According to r2SCAN, a-InGaZnO4 containing one V_O (cooling rate = 3 K/ps) (realization no. 8 of the 168-atom cell) (remark: a learned potential made the glass; not checked against measurements; the RPA puts such levels lower in energy; corrected for the glass's own relaxation) has a depth of the thermodynamic transition level ε(+2/0) below the CBM, using the most stable site for each charge of -0.45 eV.

According to RPBE at r2SCAN's lattice, N on C's site next to S on C's site in C (Fd-3m) (charge +1, C3v symmetry) has a ⟨d(N–C)⟩ over 3 C neighbors of the defect N of 1.448 angstrom and a ⟨d(S–C)⟩ over 3 C neighbors of the defect S of 1.680 angstrom.

According to RPBE//rev-vdW-DF2, the dissociation of adsorbed Rh(CH2CHCH2)2 into adsorbed Rh(CH2CHCH2)(CH2CHCH) and H on the Al/Rh-terminated RhAl(110) surface (remark: this method puts whole depositions too far uphill) has a ΔrE for separately adsorbed species of -0.55 eV.

At the HSE06 level, a phosphorus-on-aluminum substitution (P_Al) in α-Al2O3 (charge -3, spin 1/2, about C1 symmetry, nucleus: Al with 6 O at 1.83 to 1.98 Å, 4.49 Å from the atom with the most spin) (remark: this charge is never the stable one; the isotropic part lacks core polarization) shows a ²⁷Al principal hyperfine constant Aii (smallest in magnitude) of 17.9 MHz, an intermediate-magnitude principal component of A(²⁷Al) of 18.1 MHz and a ²⁷Al principal hyperfine constant Aii (largest in magnitude) of 21.6 MHz.

According to HSE06, Al on Hf's site in HfO2 (Pca21) (charge 0, spin 1/2, about C1 symmetry, nucleus: Hf with 7 O at 2.04 to 2.27 Å, 3.69 Å from the atom with the most spin) (remark: a lower, rearranged state exists; the electron may be partly the host's own) has a ∫(ρ↑ − ρ↓) dV over the atom's Voronoi cell of -0.001 electrons and an integrated d spin density inside the atomic PAW sphere of -0.001 electrons.

According to HSE06 on r2SCAN+rVV10 geometries, layered hexagonal AlN alloyed with Zn and Hf (8.33% and 8.33% of the cation sublattice, respectively), flat layers imposed (σ = 0, single SQS configuration, Al40Zn4Hf4N48) (remark: this method missed its lab check) has a calculated E_gap (counting any defect levels) of 3.56 eV.

At the r2SCAN+rVV10//rev-vdW-DF2 level, a (010)-oriented surface of hafnium silicide (HfSi) (#62) (axes: 6.9 × 3.8 × 5.2 Å) (remark: not checked against measurements) shows a workfunction of 3.70 eV.

According to B3LYP-D4/C-PCM with no outer waters, the [Bi(NH2OH)(H2O)7]³⁺ complex in water (dodecahedral, singlet, ligand bound by 1 O on N, protonated at amine N; ligand, in any protonation state: hydroxylamine) has a harmonic frequency of the highest-energy normal mode of 3829 cm⁻¹.

According to PBE0-D3(BJ)//ωB97X-D3(BJ), the gas-phase dissociative electron attachment e⁻ + HfCl(NMe2)3 → HfCl(NMe2)2 + NMe2⁻ (remark: not checked against measurements) has a thermochemical threshold at 0 K of 3.64 eV.

At the LAK on r2SCAN geometries level, an O atom (bonded to 2 In and 2 Zn; 3.37 Å from the defect) at an O vacancy (charge 0; the missing O was bonded to 2 In and 1 Zn; nearest metals In at 1.7 Å, Zn at 1.7 Å, In at 1.8 Å, Zn at 3.4 Å and Zn at 3.5 Å) in amorphous In-Zn oxide (In:Zn = 1:1) (remark: such values missed their lab check; a learned potential made the glass) shows a ¹⁷O NMR quadrupolar coupling parameter C_Q of 1.62 MHz.

According to r2SCAN + transition-state theory with a kT/h prefactor, the dangling orbital on indium coordinated by two P and one O in the vicinity of the interface that Al2O3 forms with the In-terminated (001) surface of InP (0.4 Å into the InP from interface 2, the lower cation-terminated (001) face of InP against Al2O3, total charge 0, reaction: In• + H2O → In-OH + H) (remark: one path at one site in one model; the released atom ends up bonded, not free; the products have a lower arrangement; not checked against measurements) has a decadic logarithm of the ZPVE-corrected rate constant of the reverse reaction in s⁻¹ at 125 °C of 9.4 and a decadic logarithm of the ZPVE-corrected rate constant of the reverse reaction in s⁻¹ at 400 °C of 11.1.

At the LDA level, a 0°-aligned MoS2 bilayer undergoing interlayer slip from AbA-BcB to AbA-CaC stacking (under a normal load of 8 GPa, stacking sequence read from the bottom, uppercase = anion) (remark: not checked against measurements) shows a lattice constant a (taken from the isolated layer and kept fixed) of 3.120 angstrom, a change in the electrostatic potential discontinuity, top-side minus bottom-side vacuum of 334.2 mV, a reversible 2D polarisation P⊥ (half the absolute change in perpendicular dipole moment per unit area) of 1.480 pC/m, a sliding barrier ΔE of 69.30 meV per unit cell, a sliding barrier per area ΔE/A of 8.218 meV/Å^2 and an ideal interlayer shear strength of 2280 MPa.

At the rev-vdW-DF2 level, the As_Cu defect 3.7 Å below the Cu(110) surface (remark: this method missed its lab check on pure metals) shows a ΔE for host + AsH3(g) → host with As in place of one Cu + 3/2 H2(g) + Cu(s) of -0.50 eV.

According to a collision-limit estimate on ωB97M(2)//PBE0-D3(BJ) with Lindemann falloff, the gas-phase reaction Zn(C2H5)Cl → ZnCl + C2H5 (remark: not checked against measurements) has a decadic logarithm of the maximum rate coefficient in s⁻¹ at 300 °C in 100 Pa of N2 of -8.8.

According to rev-vdW-DF2//r2SCAN+rVV10, imidazole adsorbed on hydroxylated monoclinic ZrO2(-111), with 4.5 bridging OH per nm² (adsorbed without dissociation, 0.75/nm²) (remark: not checked against measurements) has an E_ads (negative for stable adsorption) of -1.18 eV.

At the RPBE//rev-vdW-DF2 level, the reaction Ru(Me-amd)2(CO)* → Ru(Me-amd)(CO)* + Me-amd* on Ru/Si-terminated CsCl-type RuSi(110) (Me-amd: N,N'-dimethylacetamidinate) shows a reaction barrier measured from the adsorbed reactant of 0.52 eV.

At the ωB97M-V/SMD//B3LYP-D4 level, the first transition state in the aqueous cleavage of the Si-H bond of SiH(GeH3)F-H (a cluster model of SiGe) by water (3 further explicit waters, in pure water, associative path; at this point: Si-O forms and 2 H transfers) shows a Wiberg bond index (WBI) for the Si-H bond to the departing group of 0.89, a central Si atomic charge (IAO) of 0.97 e, an intrinsic atomic orbital (IAO) charge of the departing hydrogen of -0.20 e and a Si-O WBO (bond being formed) of 0.45.

At the HSE06 on r2SCAN geometries level, a Ga atom (bonded to 5 O; 3.96 Å from the defect) at an O vacancy (charge 0; the missing O was bonded to 1 In and 3 Ga; nearest metals In at 1.8 Å, Ga at 1.9 Å, Ga at 2.3 Å, Ga at 2.3 Å and Ga at 3.2 Å) in amorphous In-Ga-O with In:Ga = 1:2 (remark: such values missed their lab check; a learned potential made the glass) shows a quadrupole interaction constant C_Q of the ⁷¹Ga nucleus of -17.9 MHz.

According to r2SCAN, migration of the Si_Sn–V_Sn pair in tetragonal rutile SnO2 (path: the lowest for long-range travel along one line, charge -4) (remark: not checked against measurements) has a diffusion energy barrier of 2.37 eV.

According to r2SCAN, an O atom (bonded to 4 In; 2.59 Å from the defect) at interstitial H (charge -1; as H on metal; nearest metals In at 1.9 Å, In at 2.0 Å, In at 2.9 Å, In at 3.0 Å and In at 3.2 Å) in In2O3 in the amorphous state (remark: such values missed their lab check; a learned potential made the glass; usually not the lowest form at this charge) has a ¹⁷O NMR quadrupolar coupling parameter C_Q of 3.41 MHz and a η (EFG) of 0.68.

At the RPBE//PBE0-D3(BJ) level, the gas-phase reaction WI3 → WI2 + I (remark: not checked against measurements) shows a 298 K enthalpy of reaction of 274.1 kJ mol⁻¹.

According to r2SCAN+rVV10, the band of the O-H stretch of hydrogen-bonded OH bonded to Si (one mode per cell) at the reacting site after the step O-H* + O-HfCl3* → (O)2HfCl2* + HCl (earlier: HfCl4 binds at O-H and loses Cl as HCl) on amorphous SiO2 with 4.1 OH per nm² (1.5 nm² cell) (remark: such values missed their lab check in r2SCAN+rVV10; one small patch, and a learned potential made the glass; the product may have lower forms; rough for a hydrogen-bonded group) has a Morse-estimated fundamental ν01 of 3337 cm⁻¹.

At the harmonic transition-state theory on r2SCAN+rVV10//rev-vdW-DF2 level, *CH3C(CH)C(CH3)CHO + *O → *CH3C(C)C(CH3)CHO + *OH on Ru(10-15) (remark: the same calculation in rev-vdW-DF2 missed its lab check on barriers) shows a log₁₀(k1/s⁻¹), forward step, per site with θ = 1 for each adsorbed reactant, T = 200 °C of 1.0, a log₁₀(k1/s⁻¹), forward step, per site with θ = 1 for each adsorbed reactant, T = 300 °C of 3.2, a log₁₀(k1/s⁻¹), forward step, per site with θ = 1 for each adsorbed reactant, T = 400 °C of 4.7 and a log10 of the reverse rate constant in s⁻¹ at 300 °C, per site at unit coverages of -0.6.

According to r2SCAN-D4//ωB97X-D3(BJ), gaseous PCl2(NEtMe) (name: dichloro(ethylmethylamino)phosphine) (remark: not checked against measurements) has an ionization energy without geometry relaxation of 8.92 eV, an adiabatic EA of 0.97 eV and a vertical detachment energy (VDE) of the anion of 2.95 eV.

At the ωB97M-V//ωB97X-D3(BJ) level, the gas-phase dissociative ionization e⁻ + IrMeF → IrMe⁺ + F + 2 e⁻ (remark: not checked against measurements; a ground state's spin is unsure) shows a thermochemical threshold at 0 K of 12.37 eV.

At the PBE0-D3(BJ) level, the gas-phase reaction Ir(acac)3 → Ir(acac)2 + acac (acac: acetylacetonato) (remark: not checked against measurements) shows a BDE_298 of 304.3 kJ mol⁻¹ and a reaction entropy at a temperature of 298 K and a pressure of 1 bar of 233 J/(mol K).

At the r2SCAN level, B on N's site in BN (F-43m) (in its lowest form at each charge) (remark: the spin is unsure; not checked against measurements) shows a (0/-1) acceptor level above the valence band of 2.02 eV, a pressure derivative of the (0/-1) level position above the valence-band maximum of 2 meV/GPa and a pressure coefficient of the (0/-1) transition level relative to the conduction band, as depth below the CBM of 1 meV/GPa.

At the PBEsol level, intermetallic Lu2Ni2In (#65) (crystal structure from r2SCAN, cell edges c, a, b in order of increasing length) shows a ballistic-limit conductance per cross-sectional area, current crossing the (111) plane of 0.669 ×10¹⁵ S/m².

At the transition-state theory on rev-vdW-DF2//r2SCAN+rVV10 level, the reaction [C5H7O2]* + Mo(C6H6)2 → [C5H7O2]Mo(C6H6)* + C6H6 at a full inhibitor layer of acetylacetone (enol) (bound by Hacac + NH2* → C5H7O2* + NH3; 3.4 per nm²) on amorphous Si3N4 film surface with NH2 and NH site densities of 4.3 and 4.3 nm⁻², respectively (supercell area 1.16 nm², p_gas = 10 Pa) (remark: not checked against measurements; a structure isn't fully relaxed; from a constrained structure, not a true saddle; its edge-sharing tetrahedra may be unusually reactive; one patch of a glass that a learned potential made; the slab has a lower form; the top may be a constrained point on the way into the layer; with estimated vibrations) shows a log10 γ (γ = reaction probability per collision) at 250 °C of -15.7.

According to ωB97M-V/SMD//B3LYP-D4, the breaking of the Si-N bond by OH⁻(aq) in SiN_x modeled as the cluster Si(NH2)3-N(SiH3)2 (plus 3 explicit H2O, etchant conc. 1 M, proceeding associatively) (remark: this method missed its lab check; the change with temperature is unreliable; ωB97M-V's Si-N barriers are far below those from measured etch rates) has an effective activation Gibbs energy at 80 °C (maximum rise above the lowest preceding minimum, reactants included) of 71.9 kJ mol⁻¹ and a log10 of the per-bond transition state theory rate in s⁻¹ at 80 °C in 1 M etchant of 2.2.

According to ωB97X-D3(BJ), the post-reactive complex for TaI5 + Zn(C2H5)2 → Ta(C2H5)I4 + Zn(C2H5)I (ligand exchange, gas phase) (calculated as a singlet) has a Zn-I internuclear distance for the bond formed in going from reactants to products of 2.66 angstrom and a Mayer bond order for the zinc–iodine bond established in the course of the reaction of 0.48.

According to PBEsol, w-GaN:Sc with Sc at 50% of cation sites ((0001) film, equibiaxial strain +1%, one SQS realization, cell contents Ga24Sc24N48) (remark: not checked against measurements) has a static dielectric constant perpendicular to c at fixed strain of 11.97 and a static dielectric tensor component ε33 at fixed strain of 18.21.